Computed values

Task: estimate the LDA on r2SCAN+rVV10 geometries result for the TiN/o-Hf<sub>0.5</sub>Zr<sub>0.5</sub>O<sub>2</sub>/TiN stack in short circuit ((001)-oriented Pca2_1 film, Ti-terminated (111) electrodes) (8 cation planes thick, ordered alloy, rock-salt TiN strained to fit the film, abrupt single-domain model, polarization counted from cubic fluorite, with 1/2 F added for each outermost cation at its top interface) (remark: not checked against measurements; sensitive to spin).
Answer: change in mean electron barrier of both interfaces on polarization reversal (P<sub>up</sub> − P<sub>down</sub>) 0.23 eV

Q: What does ωB97M-V/SMD//B3LYP-D4 give for the aqueous-phase reaction of HF<sub>2</sub>⁻ with GeH(OH)<sub>2</sub>-GeH<sub>3</sub> (Ge cluster model) that breaks the Ge-Ge bond (3 extra explicit H2O, [etchant] = 1 M, associative pathway) (remark: this method missed its lab check; ωB97M-V's barriers for Ge and SiGe are far above those from measured etch rates)?
A: The Gibbs free energy barrier at 25 °C (largest rise from the reactants or any preceding minimum) is 120.5 kJ mol⁻¹, the log10 k (Eyring, per bond, k in s⁻¹, 25 °C, 1 M etchant) is -8.3 and the decimal logarithm of the second-order Eyring rate coefficient per bond in dm³ mol⁻¹ s⁻¹ at 25 °C and infinite dilution is -8.3.

Q: What does DFT-r2SCAN give for vacancy-compensated HfO<sub>2</sub>:Al (space group Pca21, 6.25 at.% Al on a cation basis, 1.56% of O sites empty, dopants filling neighboring cation planes ⊥ c in turn) (zero stress, Hf<sub>30</sub>Al<sub>2</sub>O<sub>63</sub> supercell, homogeneous polarization switching via the tetragonal phase) (remark: the same calculation in r2SCAN+rVV10 missed its lab check; the tetragonal structure is distorted; real films switch at far lower fields)?
A: The intrinsic coercive field from the maximum slope of the switching path, forward is 15.1 MV/cm and the intrinsic switching field from the maximum slope of the energy path, backward is 8.3 MV/cm.

Q: What does r2SCAN+rVV10 give for AlN in the flat-layer P6_3/mmc-type hexagonal structure (planarity imposed), with Mg on 12.5% and Mo on 4.17% of cation sites (fully relaxed, single Al<sub>40</sub>Mg<sub>6</sub>Mo<sub>2</sub>N<sub>48</sub> SQS) (remark: not checked against measurements)?
A: The ΔE vs. wurtzite (B4) is 128.8 meV per formula unit.